Computed values

r²SCAN+U predicts that FeCr$_{2}$O$_{6}$ (P4$_{2}$/mnm) has a density of 4.85 g/cm³ and a states at Fermi level of 0.39 per eV per atom.
DFT-r2SCAN predicts that cesium tin bromide (P-1) has a density of 4.12 g/cm³, an energy above competing phases of 7 meV/atom and a cohesive energy of 2.94 eV/atom.
r²SCAN+D4 gives GeH$_{2}$Cl$_{2}$ (Cmc2$_{1}$) a density of 2.19 g/cm³ and an energy above competing phases of 24 meV/atom.
DFT-r2SCAN predicts that TiVMoB$_{6}$ (P-6m2) has a density of 5.77 g/cm³, an energy above competing phases of 47 meV/atom, a cohesive energy of 6.52 eV/atom and a states at Fermi level of 0.38 per eV per atom.